Computed values

When hcp gold (P6_3/mmc) is calculated with EAM (force field), the min. optical phonon freq. at Γ (imag. as negative) is 46.96 cm⁻¹.